r²SCAN+rVV10 gives an M-phase (P21/c) HfO₂ (110) film with 8 layers of metal ions and vacuum on both sides (with 1 × (O replaced by 2 Cl) on each face per 38 Å² cell) (remark: not checked against measurements; the k-mesh can miss a band edge) a mean IE of the two faces of 8.40 eV, an electron affinity averaged over both surfaces of 4.20 eV and a calculated Eg (counting any surface states) of 4.20 eV.